formula & system & method & shortest nonbonded distance from adsorbate In to surface C [Å] \\
\hline
InMe3 adsorbed on Si(111), with one CH3 on each top Si atom & coverage 0.87 per nm², intact & r²SCAN+rVV10 & 3.07 \\